Simulation summary

Calculations on the reaction AsH3(g) + H* → AsH2* + H2(g) (exchange with a surface group; the two bonds swap partners) at a surface Si atom at a step's edge on H-terminated Si(001)-(2×1) with nonrebonded SB steps (cell cross-section 4.73 nm² parallel to the surface) with transition-state theory on rev-vdW-DF2//r2SCAN+rVV10 (remark: not checked against measurements) yield a log10 r (r in s⁻¹ per free site), from the gas phase at 1 Torr and 400 °C of -9.8, a log10 r (r in s⁻¹ per free site), from the gas phase at 1 Torr and 600 °C of -6.8, a log10 r (r in s⁻¹ per free site), from the gas phase at 1 Torr and 800 °C of -4.9, a log10 r (r in s⁻¹ per free site), from the gas phase at 1 Torr and 1000 °C of -3.5 and a base-10 logarithm of the rate constant (s⁻¹) at 400 °C, with the adsorbed state as the initial state of -1.7.
With transition-state theory on HSE06-D3(BJ)//r2SCAN+rVV10, we obtain for the etch step (*O)2SiF2 + H(g) → (*O)SiF2• + *OH (H• breaking the Si-O back bond, from the O side; once the site has reacted with 1 HF) on amorphous SiO₂ with a surface OH density of 4.1 nm⁻² (starting coordination of one Si at the site: 2 F at 1.57, 1.58 Å + 2 O at 1.60, 1.61 Å, scissile bond 1.61 Å, A_cell = 1.45 nm²) (remark: this method missed its lab check on barriers; a lower path may exist; one patch of a glass that a learned potential made; one site of one small amorphous model; semilocal DFT tends to lower or remove radicals' barriers; the surface is metastable, as it has a lower form) a log₁₀ of the barrier-crossing rate (s⁻¹ per free site) from the gas phase at 25 °C and 1 Torr of -21.2, a log₁₀ of the barrier-crossing rate (s⁻¹ per free site) from the gas phase at 250 °C and 1 Torr of -9.9 and a log₁₀ of the barrier-crossing rate (s⁻¹ per free site) from the gas phase at 600 °C and 1 Torr of -3.9.
Calculations on the etch step (*N)2(*NH)GeF + HCl(g) → (*N)2GeClF···*NH2 (HCl adding across the Ge-N back bond (to *NH); Ge in place of the reacting Si atom) on β-phase Si₃N₄ (0001) surface functionalized with NH₂ at 6.0 groups/nm² and NH at 6.0 groups/nm² (computational cell spanning 1.50 nm² in the surface plane) with transition-state theory on HSE06-D3(BJ)//r2SCAN+rVV10 with a ωB97M-V cluster correction (remark: r2SCAN+rVV10 missed its lab check on barriers; a higher saddle may lie on the way) yield a log₁₀ of the barrier-crossing rate (s⁻¹ per free site) from the gas phase at 250 °C and 1 Torr of -1.5 and a log₁₀ of the barrier-crossing rate (s⁻¹ per free site) from the gas phase at 600 °C and 1 Torr of 0.2.
Calculations on the etch step (*Si)GeF3 + HF(g) → *SiH + GeF4(g) (HF breaking the last Ge-Si back bond; once the site has reacted with 2 F2) on Si₀.₅Ge₀.₅(100)-(2×1), with one F on each dimer atom (initial bond lengths at one Ge site: Ge–F 1.70, 1.74, 1.75 Å, Ge–Si 2.38 Å, cell area 1.22 nm²) with transition-state theory on RPBE//r2SCAN+rVV10 (remark: r2SCAN+rVV10 missed its lab check on barriers; one random arrangement of the alloy) yield a log10 r (r in s⁻¹ per free site) from the gas phase at 1 Torr, 25 °C of -30.1, a log10 r (r in s⁻¹ per free site) from the gas phase at 1 Torr, 250 °C of -16.0 and a log10 r (r in s⁻¹ per free site) from the gas phase at 1 Torr, 600 °C of -8.4.